{"formula": "Pd5Ag2Bi", "sg": "C2/m, No. 12", "case": "neutral Ag-on-Pd antisite defect (next to 4 Ag, 2 Bi and 6 Pd), 32-atom cell, from the pure elements", "xc": "PBEsol", "ΔE_f [eV]": 0.35}
{"formula": "Sc8As4S3", "sg": "C2/m, No. 12", "case": "neutral As-on-S antisite defect (site 1 of 2), 30-atom cell, from the pure elements", "xc": "r2SCAN+SOC", "ΔE_f [eV]": 1.13}